compound; theory; remark; adsorption energy relative to the gas-phase atom after incorporation into or restructuring of the surface [eV]
single Ru adatom on a single pseudomorphic layer of Pd on Cu(100); r²SCAN+rVV10; "this method missed its lab check on metal adatoms; the added element's arrangement is assumed; one such structure, met by chance"; -4.914